1. tantalum dioxide fluoride (TaO2F) in P42/mmc, tetragonal: GGA-PBE cell volume per atom 15 Å³ per atom